{"formula": "Cd₄S₂TeSe", "sg": "Pmm2", "case": "Cl at the Se position, on 1 of 4 sublattice sites", "xc": "PET-OMat-S (machine-learned potential)", "substitutional energy [eV]": -0.3}
{"formula": "ordered Zr₀.₅Ti₀.₅Si₂", "sg": "Amm2", "case": "Ge at the Si position (site 4 of 4), on 1 of 20 sublattice sites", "xc": "DFT (r2SCAN)", "substitutional energy [eV]": 0.2}